Computed values

Calculations on the gas-phase dissociative ionization e⁻ + ZrCp(NH2) → Zr(NH2)⁺ + Cp + 2 e⁻ with ωB97M-V//ωB97X-D3(BJ) (remark: not checked against measurements) yield a reaction threshold energy from thermochemistry at 0 K of 10.51 eV. Calculations on electron-attachment-induced fragmentation of gaseous V(SH) into SH⁻ and a neutral vanadium atom with r²SCAN-D4//ωB97X-D3(BJ) (remark: not checked against measurements; a ground state's spin is unsure) yield a reaction threshold energy from thermochemistry at 0 K of 1.61 eV. With r²SCAN-D4//ωB97X-D3(BJ), we obtain for the gas-phase dissociative ionization e⁻ + AlHMeCl → AlMeCl + H⁺ + 2 e⁻ (remark: not checked against measurements) a reaction threshold energy from thermochemistry at 0 K of 17.00 eV. With PBE0-D3(BJ)//ωB97X-D3(BJ), we obtain for the gas-phase dissociative electron attachment e⁻ + In(allyl)Me2 → In(allyl)Me + CH3⁻ (remark: not checked against measurements) a reaction threshold energy from thermochemistry at 0 K of 2.60 eV. With ωB97M-V//ωB97X-D3(BJ), we obtain for the gas-phase dissociative ionization e⁻ + tmeda → (CH3)2NCH2CH2⁺ (rearranged) + NMe2 + 2 e⁻ (parent molecule: tetramethylethylenediamine) a reaction threshold energy from thermochemistry at 0 K of 7.93 eV. Calculations on the ionizing electron–Al(SiH₃)Cl collision in the gas phase that yields the AlCl cation, a neutral SiH₃ fragment and 2 free electrons with CCSD(T)//ωB97X-D3(BJ) (remark: not checked against measurements) yield a reaction threshold energy from thermochemistry at 0 K of 10.23 eV. Calculations on the gas-phase dissociative electron attachment e⁻ + Hf(NHMe)4 → Hf(NHMe)3⁻ + NHMe with ωB97M-V//ωB97X-D3(BJ) (remark: not checked against measurements) yield a reaction threshold energy from thermochemistry at 0 K of 4.12 eV. With CCSD(T)//ωB97X-D3(BJ), we obtain for the fragmentation of gaseous IrO(OH) into IrO and OH⁻ upon electron capture (remark: not checked against measurements; some of this molecule's thresholds have a large triples correction; a ground state's spin is unsure) a reaction threshold energy from thermochemistry at 0 K of 3.00 eV. Calculations on the gas-phase ion-pair formation e⁻ + ZnMe(iPr) → Zn(iPr)⁺ + CH3⁻ + e⁻ with CCSD(T)//ωB97X-D3(BJ) (remark: not checked against measurements) yield a reaction threshold energy from thermochemistry at 0 K of 9.79 eV. Calculations on electron-impact cracking of GeOI₂ gas to GeI₂⁺ + O + 2e⁻ with B2GP-PLYP-D3(BJ)//ωB97X-D3(BJ) (remark: not checked against measurements) yield a reaction threshold energy from thermochemistry at 0 K of 12.47 eV. With r²SCAN-D4//ωB97X-D3(BJ), we obtain for electron-impact cracking of CH₂FCl gas to CH₂Cl⁺ + F + 2e⁻ a reaction threshold energy from thermochemistry at 0 K of 13.46 eV. With r²SCAN-D4//ωB97X-D3(BJ), we obtain for the gas-phase dissociative ionization e⁻ + MgH(OMe) → Mg(OMe) + H⁺ + 2 e⁻ (remark: not checked against measurements) a reaction threshold energy from thermochemistry at 0 K of 16.43 eV. With r²SCAN-D4//ωB97X-D3(BJ), we obtain for the gas-phase dissociative electron attachment e⁻ + GaMe2(OiPr) → GaMe(OiPr)⁻ + CH3 (remark: not checked against measurements) a reaction threshold energy from thermochemistry at 0 K of 1.52 eV. Calculations on the gas-phase ion-pair process e⁻ + HfF(OH)₃ → HfF(OH)₂⁺ + OH⁻ + e⁻ with ωB97M-V//ωB97X-D3(BJ) (remark: not checked against measurements) yield a reaction threshold energy from thermochemistry at 0 K of 10.88 eV. Calculations on electron-impact cracking of ScF₂ gas to ScF⁺ + F + 2e⁻ with CCSD(T)//ωB97X-D3(BJ) (remark: not checked against measurements) yield a reaction threshold energy from thermochemistry at 0 K of 13.21 eV. Calculations on electron-impact cracking of OsOCl gas to OsCl⁺ + O + 2e⁻ with B2GP-PLYP-D3(BJ)//ωB97X-D3(BJ) (remark: not checked against measurements) yield a reaction threshold energy from thermochemistry at 0 K of 14.86 eV. Calculations on the gas-phase dissociative electron attachment e⁻ + AlMe2(NiPr2) → AlMe(NiPr2)⁻ + CH3 with r²SCAN-D4//ωB97X-D3(BJ) (remark: not checked against measurements) yield a reaction threshold energy from thermochemistry at 0 K of 2.44 eV. With B2GP-PLYP-D3(BJ)//ωB97X-D3(BJ), we obtain for the gas-phase ion-pair formation e⁻ + GeCl3(OMe) → GeCl2(OMe)⁺ + Cl⁻ + e⁻ (remark: not checked against measurements) a reaction threshold energy from thermochemistry at 0 K of 8.32 eV. With B2GP-PLYP-D3(BJ)//ωB97X-D3(BJ), we obtain for the gas-phase dissociative ionization e⁻ + SiH(NHtBu)2 → SiH(NHtBu) + NHtBu⁺ (rearranged) + 2 e⁻ (remark: not checked against measurements) a reaction threshold energy from thermochemistry at 0 K of 7.43 eV. With ωB97M-V//ωB97X-D3(BJ), we obtain for the gas-phase dissociative electron attachment e⁻ + BH3(CO) → BH2(CO)⁻ + H (remark: not checked against measurements) a reaction threshold energy from thermochemistry at 0 K of 2.18 eV. Calculations on electron-impact cracking of CoF(OH) gas to Co(OH)⁺ + F + 2e⁻ with r²SCAN-D4//ωB97X-D3(BJ) (remark: not checked against measurements) yield a reaction threshold energy from thermochemistry at 0 K of 13.48 eV. With r²SCAN-D4//ωB97X-D3(BJ), we obtain for the gas-phase ion-pair process e⁻ + GeH(OH) → GeH⁺ + OH⁻ + e⁻ (remark: not checked against measurements) a reaction threshold energy from thermochemistry at 0 K of 10.59 eV. Calculations on the gas-phase dissociative electron attachment e⁻ + CoCp2 → CoCp + Cp⁻ with B2GP-PLYP-D3(BJ)//ωB97X-D3(BJ) (remark: not checked against measurements; a ground state's spin is unsure) yield a reaction threshold energy from thermochemistry at 0 K of 1.83 eV. Calculations on the gas-phase dissociative ionization e⁻ + SeH(NEtMe) → Se(NEtMe)⁺ + H + 2 e⁻ with B2GP-PLYP-D3(BJ)//ωB97X-D3(BJ) (remark: not checked against measurements) yield a reaction threshold energy from thermochemistry at 0 K of 10.13 eV.